1. Al on the Si site at the (110) twin boundary in MnP-type NiSi, one solute atom per 0.68 nm²: RPBE (remark: not checked against measurements) segregation energy from a substitutional site in bulk NiSi (negative if bound) (most stable site) -0.29 eV